Computed values

Au3Ag2In(11-20) (P-6m2) (4.4 Å thick film) was studied in r2SCAN meta-GGA, where its surface energy equals 0.9 J/m2.
Within SG4, the (110) surface of V3Cr (P4/mmm) (6.2 Å film) (remark: doubtful: it includes the strain energy of another functional's geometry) is found to have a surface energy of 3.0 J/m2.
Within MACE-MPA-0 (machine-learned potential), the (10-10) surface of AuRhO2 (P63/mmc) (8.0 Å film) is found to have a surface energy of 0.8 J/m2.
Within DFT (PBEsol), the (100) surface of GaAl2BN4 (I-4) (4.2 Å film) is found to have a surface energy of 2.0 J/m2.
InAu2Sb(11-20) (P-6m2) (6.5 Å thick film) was studied in MS-B86bl (remark: doubtful: it includes the strain energy of another functional's geometry), where its surface energy equals 0.6 J/m2.
The (100) surface of AgCu9 (Cmmm) (3.6 Å film) was studied in HSE06 hybrid DFT (remark: doubtful: it includes the strain energy of another functional's geometry), where its surface energy equals 1.3 J/m2.
FeCoPd2(100) (I4/mmm) (3.7 Å thick film) was studied in DFT (PBEsol), where its surface energy equals 2.1 J/m2.
Zr3Ir2PdAl3(10-10) (P-62m) (12.3 Å thick film) was studied in r2SCAN meta-GGA, where its surface energy equals 2.3 J/m2.
Ti2Nb2CN3(010) (C2/m) (6.1 Å thick film) was studied in HSE06 hybrid DFT (remark: doubtful: it includes the strain energy of another functional's geometry), where its surface energy equals 2.9 J/m2.
Cd4ZnS4Se(11-20) (R3m) (4.1 Å thick film) was studied in DFT-LDA (remark: doubtful: it includes the strain energy of another functional's geometry), where its surface energy equals 0.4 J/m2.
Sr2ZnPAs(110) (Cmc2_1) (4.1 Å thick film) was studied in HSE06 hybrid DFT, where its surface energy equals 0.7 J/m2.
The (110) surface of Ir4Rh5Ni (P4/mmm) (7.6 Å film) was studied in HSE06 hybrid DFT (remark: doubtful: it includes the strain energy of another functional's geometry), where its surface energy equals 2.8 J/m2.
Within r²SCAN+SOC, CdZn4Se4Te(11-20) (R3m) (4.1 Å thick film) (remark: doubtful: it includes the strain energy of another functional's geometry) is found to have a surface energy of 0.2 J/m2.
Within r²SCAN+SOC, the (10-10) surface of Ti3Mo3Al2 (R32) (6.1 Å film) (remark: doubtful: it includes the strain energy of another functional's geometry) is found to have a surface energy of 2.4 J/m2.
The (100) surface of La3PdGe3 (Imm2) (10.6 Å film) was studied in r2SCAN meta-GGA, where its surface energy equals 1.0 J/m2.
The (001) surface of Zr8CN2 (C2/m) (4.9 Å film) was studied in SOGGA (remark: doubtful: it includes the strain energy of another functional's geometry), where its surface energy equals 1.7 J/m2.